According to RPBE, Zr diffusion along the Σ11 (113)[1-10] symmetric tilt grain boundary in fcc Rh (remark: the same calculation in r2SCAN missed its lab check) has a ΔE_sub of Zr relative to the most stable Zr state there of 0.00 eV and an energy of the Zr–vacancy complex on Rh sites above the most stable Zr configuration there of 0.77 eV.
At the RPBE level, GB diffusion of Zr in fcc Cu, Σ9 (221)[1-10] symmetric tilt boundary (remark: the same calculation in r2SCAN missed its lab check) shows a ΔE_sub of Zr relative to the most stable Zr state there of 0.15 eV, an energy of the Zr–vacancy complex on Cu sites above the most stable Zr configuration there of 0.00 eV and a relative energy of the Zr interstitial or interstitialcy, referenced to the most stable Zr state there of 0.85 eV.